{"formula": "aqueous-phase conversion of [Ce(H2O)8]³⁺ to [Ce(H2P2O7)(H2O)7]⁺ by uptake of H2P2O7²⁻ and loss of H2O", "case": "ligand, in any protonation state: pyrophosphate", "xc": "r²SCAN-D4/SMD//B3LYP-D4 with no outer waters", "remark": "the same calculation in ωB97M-V/SMD missed its lab check; the method's mean absolute error on like measurements is 10.1 log units; Ce's f orbital was held fixed, which can move it by several kJ/mol", "log₁₀ K_bind (25 °C)": 15.0}
{"formula": "RuO4 adsorbed on bare wurtzite ZnO(10-10)", "case": "coverage 0.75 per nm², intact", "xc": "RPBE-D3//r²SCAN+rVV10", "remark": "not checked against measurements; the gap nearly closes, so it's sensitive to the cell and method", "adsorption energy (negative if bound) [eV]": -1.16}
{"formula": "Si–Ge oxidation by H2SO5(aq) in SiGe modeled as the Si(GeH3)(OH)2-GeH3 cluster", "case": "microsolvated by 3 additional waters, 1 M etchant with its components preassociated, oxidation via a stepwise route", "xc": "PBE0-D3(BJ)/SMD//B3LYP-D4", "remark": "this method missed its lab check; ωB97M-V's barriers for Ge and SiGe are far above those from measured etch rates", "activation free energy at 25 °C (largest rise from the reactants or any earlier minimum) [kJ mol⁻¹]": 68.2, "log10 of the Eyring rate constant per bond (s⁻¹) at 25 °C and 1 M preassociated etchant": 0.8}
{"formula": "hydroxylated HfO2 (monoclinic) (-111), 2.3 terminal + 2.3 bridging OH/nm^2", "case": "reaction O-H* + W(NtBu)2(NMe2)2 → O-W(NtBu)2(NMe2)* + HNMe2 (first ligand exchange), lateral cell area of 1.31 nm²", "xc": "transition-state theory on ωB97M-V//r²SCAN+rVV10", "remark": "r2SCAN+rVV10 missed its lab check on barriers; a lower path may exist; the products lie above the transition state", "log k (base 10, s⁻¹) referenced to the adsorbed state, T = 100 °C": 10.1, "log k (base 10, s⁻¹) referenced to the adsorbed state, T = 200 °C": 10.6, "log k (base 10, s⁻¹) referenced to the adsorbed state, T = 300 °C": 11.0, "log k (base 10, s⁻¹) referenced to the adsorbed state, T = 400 °C": 11.2}
{"formula": "indium zinc oxide (amorphous, 5 In per 1 Zn)", "case": "H atom (of a hydroxyl; nearest O at 0.969 and 2.11 Å; its O has Zn at 2.04 Å (which has 4 O), In at 2.25 Å (6 O), In at 2.37 Å (6 O)) at interstitial H (charge +1; as a hydroxyl; nearest metals Zn at 2.3 Å, Zn at 2.3 Å, In at 2.5 Å, In at 2.6 Å and In at 2.7 Å)", "xc": "HSE06 on r²SCAN geometries", "remark": "such values missed their lab check, which had only other elements; a learned potential made the glass", "²H quadrupole coupling constant C_Q [MHz]": 0.291, "asymmetry ηQ of the quadrupole coupling tensor": 0.05}
{"formula": "isolated W adatom on Ta(110) with 25% Zr in the top layer", "xc": "transition-state theory on RPBE with r²SCAN+rVV10's prefactor", "remark": "not checked against measurements; the added element's arrangement is assumed", "jump rate per path along the easiest diffusion direction at 25 °C [s⁻¹]": 1.7e-14, "jump rate per path along the easiest diffusion direction at 100 °C [s⁻¹]": 3.2e-09, "jump rate per path along the easiest diffusion direction at 250 °C [s⁻¹]": 0.0033, "jump rate per path along the easiest diffusion direction at 400 °C [s⁻¹]": 7.2}
{"formula": "antipolar orthorhombic (Pbca) HfO2 with Ti on 12.5% of the cation sites", "case": "clamped to the polar phase's (001) plane at +2% biaxial strain, in its own lowest orientation, one quasi-random Hf28Ti4O64 cell", "xc": "DFT (r2SCAN)", "remark": "not checked against measurements", "min(apc, bpc, cpc) [Å]": 4.891, "intermediate axis length of the pseudocubic unit cell [Å]": 5.090, "longest pseudocubic lattice parameter [Å]": 5.343}
{"formula": "reaction Mo((CH3)3CN)2(N(CH3)2)2* + H* → Mo((CH3)3CN)2(N(CH3)2)* + HN(CH3)2* on Si-terminated Mo5Si3(110)", "xc": "rev-vdW-DF2", "remark": "this method puts whole depositions too far uphill", "reaction energy with each species adsorbed separately [eV]": -0.62}
{"formula": "Rh(MeCp) adsorbed on Rh(100)", "xc": "r²SCAN+rVV10//rev-vdW-DF2", "remark": "the same calculation in rev-vdW-DF2 missed its lab check; a ligand is bound by another atom than usual; an adsorbate's ring lies on the surface, and has nearly left its metal", "formation energy (reference species: Rh(s), CH4(g), H2(g)) [eV]": 4.99}
{"formula": "monoclinic HfO2(001) between TaN(001) electrodes", "case": "Ta atom (bonded to 1 H at 1.91 Å, 5 N at 2.08 to 2.48 Å and 1 Ta at 2.84 Å; bonded to the added H; in the electrode's outer plane) at interstitial H (1.8 Å into the monoclinic HfO2(001) from the electrode's outer plane) in a stack", "xc": "PBEsol ΔSCF on r²SCAN geometries", "remark": "atoms' shifts narrowly missed their lab check; one small model of the interface; the stack has a lower, rebuilt form", "ΔBE (Ta 4f, Fermi-referenced solid minus vacuum-referenced TaF5 gas) [eV]": -11.47, "Ta 4f core-electron binding energy (CEBE) minus its mean inside the electrode without the defect [eV]": 0.04, "initial-state (IS) core-level shift ΔEIS of Ta 4f, with the mean binding energy inside the electrode of the defect-free system taken as zero [eV]": -0.03, "Ta 4f CLS, final-state part (ref. electrode interior mean, no defect) [eV]": 0.07}
{"formula": "α-cristobalite SiO2(101) surface with 2.4 OSi(CH3)3 and 2.4 OH groups per nm²", "case": "C atom (in C5H5F3O2; bonded to 3 F and C) of reacted trifluoroacetylacetone (enol) (turned into C6H8F3O2 (with CH3 from the slab, on Si)), adsorption density 0.61 nm⁻²", "xc": "HSE06 ΔSCF on r²SCAN+rVV10 geometries", "remark": "its lab check passed, but had no case like this; one of several forms of this termination; other products may be lower", "C 1s core-level binding energy (CLBE, from the surface's pre-adsorption vacuum level, aligned to one measured peak) [eV]": 296.93}
{"formula": "cubic In2O3 (space group Ia-3) in which P replaces 3.12% of the In atoms (9.5×10²⁰ cm⁻³)", "case": "periodic neutral impurity centers of point group 2, first coordination shell of 6 O, pristine r2SCAN lattice vectors, non-SOC calculation", "xc": "TASK on r²SCAN geometries", "remark": "not checked against measurements", "dopant-induced VB edge shift (host-core reference) [eV]": -0.085, "fraction of spectral weight preserved at the valence band edge [%]": 73, "phosphorus character of the valence band edge [%]": 0.0, "doping-induced conduction band edge shift (aligned at the host cores) [eV]": -0.229, "spectral weight retained by the conduction band edge [%]": 91, "P share of the CB edge [%]": 0.8}
{"formula": "the reaction O3* → O2* + O* on Ir(111) precovered with 2.9 PF3 per nm²", "case": "1.03 nm² cell", "xc": "optB88-vdW//rev-vdW-DF2", "remark": "not checked against measurements; a stray imaginary mode, so a lower structure may lie near; an adsorbed state may be short-lived; it may split as it lands", "reaction energy with each species adsorbed separately [eV]": -2.09}
{"formula": "Mg/Mo co-doped zinc-blende AlN (6.25% Mg and 2.08% Mo, as fractions of cation sites)", "case": "0 GPa, Al44Mg3MoN48 quasirandom supercell, single configuration", "xc": "HSE06 on r²SCAN+rVV10 geometries", "remark": "not checked against measurements", "energy relative to the wurtzite phase [meV per formula unit]": 43.6}
{"formula": "SiH3SiH2 adsorbed on Si-terminated Mo3Si(110) precovered with 17.7 F per nm²", "case": "1.35 nm² cell", "xc": "optB88-vdW//rev-vdW-DF2", "remark": "the same calculation in rev-vdW-DF2 missed its lab check on clean surfaces; the surface itself rearranges; the layer rearranges into a higher form than its reference, and a lower one may exist; an adsorbed state may be short-lived", "E_f (vs. SiH4(g), H2(g)) [eV]": 1.05}
{"formula": "bare Cu2O(111)", "case": "reaction AlMe3 → AlMe2* + Me* (dissociative adsorption), 1.24 nm² cell", "xc": "HSE06-D3(BJ)//r²SCAN+rVV10", "remark": "not checked against measurements; the reference surface relaxed to a lower form", "reaction energy relative to the separated reactants [eV]": -3.09}
{"formula": "T-phase (P4mm) PbZr0.5Ti0.5O3 (001) layer between two grounded Rh (001) contacts", "case": "17 cation planes thick, ending in (Zr,Ti)O2, ordered alloy, fcc Rh strained to fit the film, abrupt single-domain model, at the interface that the polarization points toward", "xc": "r²SCAN+rVV10", "remark": "not checked against measurements; the electrode is strained by up to 6.0%", "area-normalised count of contacts from film oxygen to electrode rhodium [per nm²]": 6.3, "shortest O(film)–Rh(electrode) distance [Å]": 2.14, "average O(film)–Rh(electrode) contact distance [Å]": 2.15, "area-normalised count of contacts from film zirconium to electrode rhodium [per nm²]": 15.7, "shortest Zr(film)–Rh(electrode) distance [Å]": 2.54, "average Zr(film)–Rh(electrode) contact distance [Å]": 3.17}
{"formula": "non-crystalline In–Ga–Zn oxide with [In]:[Ga]:[Zn] = 2:3:1", "case": "H atom (neighbours Ga at 1.57 Å (which has 3 O); nearest O at 2.49 and 2.64 Å) at an O vacancy with one H 6.0 Å away (charge 0; as H on metal; the missing O was bonded to 1 In and 2 Ga; the metals nearest to the vacant site are In at 2.0 Å, Zn at 2.2 Å, Ga at 2.5 Å, Ga at 3.0 Å and In at 3.1 Å)", "xc": "HSE06 on r²SCAN geometries", "remark": "not checked against measurements; a learned potential made the glass; this form is never the stable one in HSE06", "Fermi contact term of the ¹H hyperfine interaction [MHz]": 3.9, "¹H A-tensor principal value (smallest by absolute value) [MHz]": 3.1, "principal hyperfine parameter Aii of ¹H (second largest in magnitude) [MHz]": 3.3, "¹H HFCC (largest-magnitude principal component) [MHz]": 5.4}
{"formula": "uncovered Pt(111) surface", "case": "reaction NMe2* → MeN=CH2* + H* (ligand's decomposition on a metal; following HNMe2 → NMe2* + H), lateral cell area of 1.07 nm²", "xc": "r²SCAN+rVV10", "remark": "its electronic state is in doubt", "Bader charge of the reacting Pt atom at the transition state [e]": 0.20, "Bader charge of the reacting C atom at the transition state [e]": 0.53, "Bader charge of the reacting N atom at the transition state [e]": -1.07, "Bader charge of the reacting H atom at the transition state [e]": 0.01}
{"formula": "indium zinc oxide (amorphous, 2 In per 1 Zn)", "case": "O atom (bonded to 1 In and 2 Zn; 3.65 Å from the defect) at an O vacancy (charge 0; the missing O was bonded to 3 In and 1 Zn; nearest metals Zn at 1.8 Å, In at 1.8 Å, In at 2.5 Å, In at 2.7 Å and Zn at 3.8 Å)", "xc": "HSE06 on r²SCAN geometries", "remark": "such values missed their lab check; a learned potential made the glass", "¹⁷O C_Q [MHz]": 3.83}
{"formula": "indium gallium oxide (amorphous, 1 In per 5 Ga)", "case": "Ga atom (bonded to 4 O; 3.30 Å from the defect) at interstitial H (charge +1; as a hydroxyl; nearest metals Ga at 2.4 Å, Ga at 2.6 Å, Ga at 2.9 Å, Ga at 2.9 Å and In at 3.1 Å)", "xc": "HSE06 on r²SCAN geometries", "remark": "such values missed their lab check; a learned potential made the glass; includes a lasting rearrangement of the glass", "⁷¹Ga quadrupolar coupling constant C_Q [MHz]": 34.2}
{"formula": "an NbOI2-type monolayer of NbOClI (Cl and I on alternate bridges, with the metals paired across Cl)", "case": "in a form with the metals paired across the other halogen, from a polar start, on its own relaxed lattice", "xc": "DFT (PBEsol)", "remark": "not checked against measurements", "total energy with respect to the polar structure [meV per 8-atom cell]": 107.07}
{"formula": "a bilayer of WSSe (S-W-Se from the bottom) on WSSe (Se-W-S from the bottom) in AbA BcB stacking", "case": "under a vertical pressure of 4 GPa, sites lettered from the bottom, anions in capitals", "xc": "HSE06 on r²SCAN+rVV10 geometries", "remark": "not checked against measurements", "VB1–VB2 splitting at K [meV]": 123, "ΔV (electrostatic potential averaged over atomic sites, top layer − bottom layer) [mV]": -111.5}
{"formula": "Ga-doped antipolar orthorhombic Pbca ZrO2 with 6.25% Ga on the cation sites and 1.56% charge-compensating O vacancies on the O sites", "case": "coherent with the (111) plane of the polar phase at +1% biaxial strain, in its own most stable orientation, one SQS supercell (Zr30Ga2O63)", "xc": "DFT (PBEsol)", "remark": "not checked against measurements", "relative energy (polar Pca2_1 film = 0) [meV per formula unit]": 7.0}
{"formula": "initial complex formed between TaBr5 and SiHCl in the gas phase en route to the insertion product Ta(SiHBrCl)Br4", "case": "S = 0", "xc": "PBE0-D3(BJ)//ωB97X-D3(BJ)", "remark": "not checked against measurements", "enthalpy relative to the separated reactants at 298 K [kJ mol⁻¹]": -118.5}
{"formula": "Zn2SnO4 (P4122), with 6.25% of Zn replaced by Ga (1.5 × 10^21 cm^-3)", "case": "periodic neutral impurity centers of point group 2, first coordination shell of 6 O, pristine r2SCAN lattice vectors, non-SOC calculation", "xc": "DFT (r2SCAN)", "remark": "the same calculation in HSE06 missed its lab check; another form is close in energy, and other methods may prefer it", "theoretical ΔEg on doping (host-like band edges) [eV]": -0.043}
{"formula": "an O vacancy in amorphous In-Ga-Zn oxide (In:Ga:Zn = 2:1:1)", "xc": "hybrid DFT (HSE06)", "remark": "a learned potential made the glass; not checked against measurements; the RPA puts such levels lower in energy; some of its traps are shallow in r2SCAN, and may ionise in a larger cell", "transition energy E(+2/0), standard deviation over sites, after any downhill jump in each charge state [eV]": 0.29}
{"formula": "gallium zinc oxide (amorphous, 1 Ga per 1 Zn)", "case": "O atom (bonded to 3 Ga and 1 Zn at 1.87 to 2.27 Å), defect-free, melt-quenched sample 4", "xc": "HSE06 on r²SCAN geometries", "remark": "such values missed their lab check; a learned potential made the glass", "¹⁷O C_Q [MHz]": 3.20}
{"formula": "the reaction Al(CH3)2* → Al(CH3)* + CH3* on Co(0001)", "xc": "r²SCAN+rVV10//rev-vdW-DF2", "remark": "this method puts whole depositions too far uphill", "reaction energy with each species adsorbed separately [eV]": -0.53}
{"formula": "Ge(111) with a single bromine atom chemisorbed on each first-layer germanium atom", "case": "etch step (*Ge)3GeBr + HF(g) → (*Ge)2GeBrF + *GeH (HF breaking the Ge-Ge back bond), 1.25 nm² slab model", "xc": "rev-vdW-DF2//r²SCAN+rVV10", "remark": "r2SCAN+rVV10 missed its lab check on barriers; a higher saddle may lie on the way; other bonds change too", "E(TS) − E(adsorbed reactants) [eV]": 2.50, "ΔE‡ measured from the separated reactants [eV]": 2.33, "overall reaction barrier, taken as the greatest climb from any state to one after it [eV]": 2.50}
{"formula": "Ta diffusion along the coincidence interface of Cu(111) with Si-terminated 3C-SiC(111)", "case": "matched at 13:9 surface cells, rotated by 13.9°, SiC strained by -1.4% and -1.4%", "xc": "DFT (r2SCAN)", "remark": "this method missed its lab check; an idealized interface", "activation energy for diffusion along [-101] (including any defect formation energy) [eV]": 3.02, "activation energy for diffusion along [1-21] (including any defect formation energy) [eV]": 3.02, "activation energy difference relative to bulk diffusion, along the easiest direction [eV]": 1.14, "activation energy in the easiest direction minus the bulk value, plus the segregation energy [eV]": 0.07}
{"formula": "hexagonal GaN", "case": "vacancy–iron complex (V(N)–Fe(Ga)), total magnetization (μB): 5 for q = +3, 4 for q = +2, metastable minimum for q = +2", "xc": "DFT (r2SCAN)", "remark": "one charge would lose its carrier to a band; from an extrapolated curve; such barriers missed their lab check, and real ones can be far lower", "classical electron-capture energy barrier from the crossing of the configuration-coordinate curves, initial charge +3 [eV]": 1.63, "Marcus barrier for electron capture in charge state +3 [eV]": 0.99, "activation barrier for capture of a hole at charge +2, Marcus model [eV]": 0.42}